First-principles data

CCSD(T)//PBE0-D3(BJ) predicts that the gas-phase reaction ScH3 → ScH2 + H (remark: not checked against measurements) has a ΔH_diss(298 K) of the bond of 308.9 kJ mol⁻¹.